Simulation summary

According to EV93, MgZn4CdHg4Se4Te6 (space group P1) has an electron effective mass of 0.08 m_e.

According to r²SCAN+D3(BJ), Al3InO6 (space group C2/m) has an electron effective mass of 0.39 m_e.

At the GGA-PBEsol level, PbSr<sub>4</sub>S<sub>5</sub> (space group I4/m) (remark: doubtful) shows an electron effective mass of 0.44 m_e.

According to LAK, AlSb (space group P4<sub>2</sub>/mnm) has an electron effective mass of 0.23 m_e. In experiments on AlSb (F-43m), the electron mass is 0.3 m_e (approximate).

At the PBEsol+D3 level, Ag2ZnSnS4 (space group Pmc21) (remark: doubtful: the gap is so narrow that the bands may be inverted) shows an electron effective mass of 0.09 m_e.

According to r²SCAN+SOC, CdFrP (space group P4/nmm) has an electron effective mass of 0.11 m_e.

At the BEEF-vdW level, ordered Cd<sub>0.2</sub>Hg<sub>0.2</sub>Zn<sub>0.6</sub>Te (space group R3m) shows an electron effective mass of 0.04 m_e.

At the rev-vdW-DF2 level, ordered CrGaSe<sub>1.5</sub>S<sub>1.5</sub> (space group Cm) (remark: doubtful) shows an electron effective mass of 0.81 m_e.

At the mTASK level, GaZnAgTe<sub>3</sub> (space group Cm) shows an electron effective mass of 0.12 m_e.

According to GGA-PBEsol, Na<sub>2</sub>KP (space group Fm-3m) has an electron effective mass of 0.12 m_e.

According to HISS, Cs2SbOF5 (space group I4mm) has an electron effective mass of 0.67 m_e.

At the BEEF-vdW level, TiSr<sub>2</sub>O<sub>3</sub>F<sub>2</sub> (space group P4/nmm) shows an electron effective mass of 0.89 m_e.